Within optB88-vdW//rev-vdW-DF2, Ir(cyclo[CCHCHCHCH])(cod) adsorbed on Ir(211) (cod: 1,5-cyclooctadiene) (remark: the same calculation in rev-vdW-DF2 missed its lab check; some starts fell apart, so it may be short-lived) is found to have a formation energy E_f with respect to solid iridium and gaseous CH4 and H2 of 9.79 eV.

Within HSE06 (relaxed in HSE06), an interstitial O2 molecule in amorphous In-Zn oxide (In:Zn = 2:1) (at a site beside a void where it rests at charge 0 as a triplet O2 molecule, with O bonded to Zn at 2.33 Å, and O bonded to Zn at 2.35 Å, Fermi level at the conduction band minimum, against O2 gas) (remark: a learned potential made the glass; not checked against measurements, and a related check on crystals missed; without dispersion; one site in one model) is found to have an E^f (q = 0) of 1.26 eV.

Within DD-PBE0, Cl_O in amorphous In-Ga-Zn-O (In:Ga:Zn = 1:3:6) (EF = EC, μ = ½E(Cl2) and ½E(O2), site with original d(O–Ga) = 1.83 Å, d(O–Zn) = 2.04 Å, d(O–In) = 2.13 Å) (remark: a learned potential made the glass; not checked against measurements; one site in one model) is found to have an E^f (q = +1) of 1.76 eV and an E^f (q = -1) of 1.98 eV.

Cl_O in amorphous In-Ga-Zn-O (In:Ga:Zn = 1:4:1) (O site with bonds to Ga (1.83, 1.87 Å) and In (2.25 Å) before defect formation, εF at the CBM, μ = ½E(Cl2) and ½E(O2)) was studied in HSE06 (relaxed in HSE06) (remark: a learned potential made the glass; not checked against measurements; one site in one model), where its E^f (q = +1) equals 2.13 eV and its E^f (q = -1) equals 3.11 eV.

O_i in a-In-Ga-Zn-O (In:Ga:Zn = 5:1:6) (at a site where it rests at charge 0 as a peroxide ion, with O bonded to Zn at 2.05 Å, Zn at 2.16 Å, In at 2.22 Å, and O bonded to Zn at 1.94 Å, Zn at 2.24 Å, In at 2.32 Å, Zn at 2.46 Å, Fermi level at the conduction band minimum, against ½O2) was studied in DD-PBE0 (remark: a learned potential made the glass; not checked against measurements, and a related check on crystals missed; a single hole may be bound too weakly; one site in one model), where its E^f (q = -1) equals 0.46 eV.

BBB adsorbed on RhSi(011) (MnP type, b < a < c setting) with Si termination was studied in r2SCAN+rVV10//rev-vdW-DF2 (remark: the same calculation in rev-vdW-DF2 missed its lab check), where its ΔE_form (ref. BH3(g) and H2(g)) equals -1.11 eV.

an O2 molecule at an interstitial site in amorphous InGaZnO with an In:Ga:Zn ratio of 4:1:1 (void-adjacent site where it sits as triplet O2 in charge state 0, neither O bonded to a metal, EF at the CBM, relative to O2 gas) was studied in HISS (remark: a learned potential made the glass; not checked against measurements, and a related check on crystals missed; without dispersion; one site in one model), where its E^f (q = 0) equals 0.61 eV, its E^f (q = -1) equals -0.49 eV and its E^f (q = -2) equals -0.78 eV.

SiH2I adsorbate on TaSi2(10-12), Si-terminated was studied in RPBE//rev-vdW-DF2 (remark: the same calculation in rev-vdW-DF2 missed its lab check), where its energy of formation from SiH4(g), HI(g) and H2(g) equals -0.98 eV.

Within rev-vdW-DF2, O* on Rh(111) with 7.6 pre-adsorbed O* per nm² (lateral cell area: 1.57 nm²) (remark: this method missed its lab check on clean surfaces; the search may have missed a lower arrangement of the layer) is found to have a ΔE_form (ref. H2O(g) and H2(g)) of 1.07 eV.

Within HSE06 (relaxed in HSE06), F_O in amorphous In-Ga-Zn-O (In:Ga:Zn = 3:1:1) (averaged over sites, EF = CBM, ½F2 and ½O2 references) (remark: a learned potential made the glass; not checked against measurements; the sites that gave a value needn't be typical; some sites trap no further electrons; some of its traps are shallow in r2SCAN, and may ionise in a larger cell) is found to have an E^f (q = -1) of 0.60 eV.

Cl_i in a-In-Ga-Zn-O (In:Ga:Zn = 2:2:1) (for EF at the CB minimum and ½Cl2 as the reservoir, at the position where Cl settles at charge -1 as chloride, with bond distances to In of 2.61, 2.62 and 2.90 Å) was studied in DFT-r2SCAN (remark: a learned potential made the glass; not checked against measurements; one site in one model), where its E^f (q = -1) equals -0.63 eV.

Within DFT-r2SCAN, interstitial O near the Si4O5N2/Si(001) interface (0.8 Å into the Si from interface 2, bonded to 2 Si at charge 0, Fermi level at the VBM of Si, against O2 molecules) (remark: one site in one model; not checked against measurements) is found to have a defect formation energy E_f for q = 0 of -4.06 eV.

Within optB88-vdW//rev-vdW-DF2, Ru(C6H6) on Ru(10-15) (remark: the same calculation in rev-vdW-DF2 missed its lab check) is found to have a formation energy E_f with respect to solid ruthenium and gaseous CH4 and H2 of 4.08 eV.

Within RPBE//rev-vdW-DF2, TiHBr3 adsorbate on Al3Ti(110), Al-terminated (remark: the same calculation in rev-vdW-DF2 missed its lab check) is found to have a formation energy E_f with respect to solid titanium and gaseous HBr and H2 of -4.85 eV.

Within DD-PBE0, self-trapped holes (a peroxide at charge +2) in amorphous InGaZnO4 (cooled at 270 K/ps) (on atoms within a few Å of an O site at the top of the valence band, originally bonded to Zn at 1.95 Å, In at 2.10 Å, Ga at 2.12 Å, Ga at 2.13 Å, Fermi level at the conduction band minimum, against the perfect film) (remark: a learned potential made the glass; not checked against measurements, and a related check on crystals missed; a single hole may be bound too weakly; one site in one model; includes a lasting rearrangement of the glass) is found to have an E^f (q = +1) of 2.25 eV.

O_i in a-In-Ga-Zn-O (In:Ga:Zn = 1:3:2) (EF = E_CBM, μ_O = ½E(O2), peroxide site, bond lengths at q = 0: O(1)–Ga 1.92 Å, O(1)–Zn 2.12 Å, O(2)–Ga 1.89 Å, O(2)–Zn 2.00 Å) was studied in DFT-HSE06 (remark: a learned potential made the glass; not checked against measurements, and a related check on crystals missed; one site in one model), where its E^f (q = 0) equals 0.94 eV and its E^f (q = -2) equals -1.24 eV.

Within RPBE//rev-vdW-DF2, Sc(CH3NC(CH3)NCH2) adsorbed on Al/Sc-terminated Al3Sc(111) precovered with 12.1 N per nm² (lateral cell area: 1.16 nm²) (remark: the same calculation in rev-vdW-DF2 missed its lab check on clean surfaces; the surface itself rearranges; the layer rearranges into a lower form than its reference; the layer has a lower arrangement that the search missed; may include a further rebuilding of the surface) is found to have a formation energy relative to Sc(s), CH4(g), NH3(g) and H2(g) of 1.60 eV.

Within RPBE//rev-vdW-DF2, Ti(N(CH3)2)Cl2 adsorbed on Al-terminated γ-TiAl(110) (remark: the same calculation in rev-vdW-DF2 missed its lab check) is found to have a formation energy (reference states: Ti(s), CH4(g), NH3(g), HCl(g), H2(g)) of -1.56 eV.

Within r2SCAN+rVV10//rev-vdW-DF2, Pt(CH3C(O)CHC(CH2)O)(acac) adsorbed on Si-terminated PtSi(011) (axes b < a < c) (acac: acetylacetonate) (remark: the same calculation in rev-vdW-DF2 missed its lab check) is found to have a formation energy relative to Pt(s), CH4(g), H2O(g) and H2(g) of 8.79 eV.

Ti(NH2)I on the mixed nitrogen/titanium-terminated TiN (100) surface was studied in optB88-vdW//rev-vdW-DF2 (remark: the same calculation in rev-vdW-DF2 missed its lab check), where its formation energy relative to Ti(s), HI(g), NH3(g) and H2(g) equals -3.09 eV.

Within rev-vdW-DF2, H atom adsorbed on Mo(110) at a C6H6 precoverage of 1.1 nm⁻² (lateral cell area: 1.75 nm²) (remark: this method missed its lab check on clean surfaces) is found to have a ΔE_form, H2(g) reference of -0.73 eV.

Within DFT-r2SCAN, an Cu vacancy in the (100) surface of fcc Cu (unreconstructed surface) (remark: not checked against measurements) is found to have a formation energy referenced to the bulk of 0.59 eV.

Within rev-vdW-DF2, CoI on the mixed cobalt/silicon-terminated CoSi (100) surface (remark: this method missed its lab check) is found to have a formation energy E_f with respect to solid cobalt and gaseous HI and H2 of -1.23 eV.

Within r2SCAN+rVV10//rev-vdW-DF2, CH3C(CH)(CH3)NH2 on Ni(111) (remark: the same calculation in rev-vdW-DF2 missed its lab check) is found to have an energy of formation from CH4(g), NH3(g) and H2(g) of 2.59 eV.

a single N2 molecule in an interstitial position in amorphous In2O3 (at the edge of a void, where it stays intact as N2 at net charge 0, neither N attached to a metal, electron chemical potential at the CBM, N2 gas reservoir) was studied in HISS (remark: a learned potential made the glass; not checked against measurements; without dispersion; one site in one model), where its E^f (q = 0) equals 1.45 eV.

Within DFT-HSE06, O_i in a-In-Ga-Zn-O (In:Ga:Zn = 5:1:3) (site hosting a peroxo group at defect charge 0, one O neighboring Zn at 2.03 Å and In at 2.18 and 2.65 Å, its partner In at 2.10 and 2.16 Å, Fermi level at the bottom of the conduction band, with respect to 1/2 O2) (remark: a learned potential made the glass; not checked against measurements, and a related check on crystals missed; a single hole may be bound too weakly; one site in one model) is found to have an E^f (q = -1) of 0.72 eV.

CH3C(CH2)CH2 adsorbate on RuAl(100), Al-terminated was studied in rev-vdW-DF2 (remark: this method missed its lab check), where its ΔE_form (ref. CH4(g) and H2(g)) equals 2.43 eV.

F_O in amorphous In-Ga-Zn-O (In:Ga:Zn = 2:1:1) (averaged over sites, EF = CBM, ½F2 and ½O2 references) was studied in DFT-r2SCAN (remark: a learned potential made the glass; not checked against measurements; the sites that gave a value needn't be typical; some sites trap no further electrons; some of its traps are shallow in r2SCAN, and may ionise in a larger cell), where its E^f (q = -1) equals 0.87 eV.

Within RPBE//rev-vdW-DF2, NH adsorbed on N-terminated ε-TaN(10-11) (remark: the same calculation in rev-vdW-DF2 missed its lab check) is found to have a ΔE_form (ref. NH3(g) and H2(g)) of -1.20 eV.

CHCCHCHCCHO on W(110) was studied in RPBE//rev-vdW-DF2 (remark: the same calculation in rev-vdW-DF2 missed its lab check), where its energy of formation from CH4(g), H2O(g) and H2(g) equals 5.71 eV.

Cl_O in amorphous In-Ga-Zn-O (In:Ga:Zn = 3:2:1) (EF at CBM, vs. ½Cl2 and ½O2, original O-site coordination: 1 Zn (2.01 Å) + 2 In (2.04, 2.10 Å)) was studied in DFT-r2SCAN (remark: a learned potential made the glass; not checked against measurements; one site in one model), where its E^f (q = +1) equals 0.71 eV.

Within r2SCAN+rVV10//rev-vdW-DF2, SiHI2 adsorbed on Si-terminated TiSi(210) (axes b < c < a) (remark: the same calculation in rev-vdW-DF2 missed its lab check; a bond is so stretched that an adsorbate may be little more than its pieces; some starts fell apart, so it may be short-lived) is found to have an energy of formation from HI(g), SiH4(g) and H2(g) of -3.28 eV.